Computed values

Task: estimate the HSE06 on r2SCAN geometries result for an O atom (bonded to 1 In, 1 Ga and 1 Zn; 2.81 Å from the defect) at an O vacancy holding one H (charge +1; as H on metal; the missing O was bonded to 2 In and 1 Zn; nearest metals In at 2.1 Å, In at 2.1 Å, Zn at 2.7 Å, Zn at 3.6 Å and Zn at 3.6 Å) in amorphous InGaZnO4 of low density (5.53 g/cm³) (remark: such values missed their lab check; a learned potential made the glass).
Answer: quadrupole coupling C_Q of ¹⁷O 5.57 MHz